Calculated properties

ωB97X-D3(BJ) run on gas-phase protolysis Si(CH3)(N(CH3)2)(OCH3)2 + CH3OH → Si(N(CH3)2)(OCH3)3 + CH4 finished: bond length r(Si–C) (reactant 1, reacting bond) = 1.86 Å, Mayer bond order of the first reactant's reacting silicon–carbon bond = 1.18, Hirshfeld stockholder charge of the first reactant's silicon atom = 0.49 e, bond distance d(H–O) (reactant 2, reacting bond) = 0.96 Å, Mayer bond index for the H-O bond that reacts in the second reactant = 0.98
HSE06 on r²SCAN geometries run on Si [Fd-3m], Ga on Si's site at the perfect screw dislocation, Burgers vector 1/2⟨110⟩, line along ⟨110⟩, core structure: glide set, reconstructed with a double period, one defect per 15.4 Å of line (remark: the same calculation in r2SCAN missed its lab check) finished: binding energy to the dislocation (positive = attractive) at a Fermi level 0.22 eV above the VBM = 0.28 eV, binding energy to the dislocation (positive = attractive) at a Fermi level 0.95 eV above the VBM = 0.27 eV
PBEsol on HSE06 geometries run on β-N4Si3, Al-Hf pair (Al(Si)–Hf(Si)), charge 0, spin 1/2, about Cs symmetry, nucleus: Al with 4 N at 1.79 to 1.86 Å, part of the defect, 1.86 Å from the atom with the most spin (remark: the isotropic part lacks core polarization) finished: ²⁷Al isotropic hyperfine coupling constant = -14.0 MHz, ²⁷Al anisotropic hyperfine constant b (A∥ = a + 2b) = 0.46 MHz
rev-vdW-DF2 run on CH3C(CH2)(CH3)N adsorbed on a silicon-terminated Mo3Si(110) slab precovered with 14.8 nitrogen atoms per nm², 1.35 nm² cell (remark: the surface itself rearranges; the layer rearranges into a lower form than its reference; the layer has a lower arrangement that the search missed; may include a further rebuilding of the surface) finished: sum of net atomic Bader charges over the adsorbate = -1.82 e, Δφ on adsorption = -0.61 eV, highest harmonic vibrational frequency of the adsorbate = 3021 cm^-1